With PET-MAD, on structures that it relaxed and DFT didn't, we obtain for a (0001)-oriented SnZr2N surface (space group P63/mmc) (remark: on the Zr side of (0001), with the saddle 0.43 eV below the gas) a MLIP activation barrier Ea for H2O dissociation from the gas phase at MLIP-optimized geometries of 0.00 eV.
With PET-MAD, on structures that it relaxed and DFT didn't, we obtain for a (111)-oriented Ir8Ni12FeRe2B6 surface (space group Fm-3m) (remark: on the Ir side of (111), with the saddle 0.03 eV below the gas) a MLIP activation barrier Ea for H2O dissociation from the gas phase at MLIP-optimized geometries of 0.00 eV.
Calculations on a (0001)-oriented Ir10Co8Mn2B surface (space group R-3m) with PET-MAD, on structures that it relaxed and DFT didn't (remark: on (0001), with the saddle 0.45 eV below the gas) yield a MLIP activation barrier Ea for H2O dissociation from the gas phase at MLIP-optimized geometries of 0.00 eV.
With PET-MAD, on structures that it relaxed and DFT didn't, we obtain for the (001) surface of LiBiO3 (space group C2/m) (remark: on (001), O next to Bi, H to O) a MLIP activation barrier Ea for H2O dissociation from the gas phase at MLIP-optimized geometries of 1.03 eV, an activation energy for H2O* dissociation (ML potential energies and geometries) of 1.62 eV, an ETS for H2O dissociation (relaxed and evaluated with an ML potential) of 1.03 eV and an E_ads(dissociated H2O, adjacent fragments, MLIP//MLIP) of 1.00 eV.
With PET-MAD, on structures that it relaxed and DFT didn't, we obtain for a (001)-oriented GaInHf3N2 surface (space group P2/m) (remark: on (001), next to Ga) a MLIP activation barrier Ea for H2O dissociation from the gas phase at MLIP-optimized geometries of 0.04 eV, an activation energy for H2O* dissociation (ML potential energies and geometries) of 0.53 eV and an ETS for H2O dissociation (relaxed and evaluated with an ML potential) of 0.04 eV.
Calculations on the (110) surface of Mo3Si4 (space group I4/mmm) with PET-MAD, on structures that it relaxed and DFT didn't (remark: on (110), with the saddle 0.15 eV below the gas) yield a MLIP activation barrier Ea for H2O dissociation from the gas phase at MLIP-optimized geometries of 0.00 eV.